First-principles data

Sr2GeS4 in Pnma, #62 / r2SCAN+rVV10 / volume 28.4 Å³/atom
ScMgBi2 in R3m, #160 / r2SCAN+rVV10 / interband ε2 (0.5 eV) 7.4 / interband ε2 (0.75 eV) 7.6 / interband ε2 (1 eV) 7.8 / interband ε2 (1.25 eV) 9.7 / interband ε2 (1.5 eV) 16 / interband ε2 (2 eV) 18
NiGeF6 in R-3, #148 / r2SCAN+U / gap slope with pressure 39.4 meV/GPa / calculated gap slope with log volume -1.45 eV / calculated least direct gap slope with log volume -1.40 eV / log moment slope with log volume -0.03 / hydrostatic bulk modulus 36.7 GPa
Pd9Si2 in Pnma / DFT (r2SCAN) / volume 14.6 Å³/atom
Eu11Cd6Sb12 in C2/m, #12 / r2SCAN+rVV10 / electrons per atom (filled shells, Eu 5d) 1.6 / electrons per atom (filled shells, Eu 4f) 6.9 / band centre from the Fermi level (filled shells, Eu 4f) -0.37 eV / electrons per atom (filled shells, Cd 4d) 9.9 / band centre from the Fermi level (filled shells, Cd 4d) -9.69 eV / electrons per atom (filled shells, Sb 5s) 1.5
Mn3Fe in Cmmm, #65 / DFT (r2SCAN) / interband ε2 (3 eV) 14 / interband ε2 (5 eV) 7.8
BaSrAu2As2 in P-3m1, #164 / r2SCAN+rVV10 / shear modulus 37.8 GPa / Young's modulus 94.7 GPa / Poisson ratio 0.25 / density 8.30 g/cm³ / hydrostatic bulk modulus 60.4 GPa / universal anisotropy index 0.38
ZrPtAl in P-62c, #190 / DFT (r2SCAN) / interband ε2 (3 eV) 12 / interband ε2 (5 eV) 11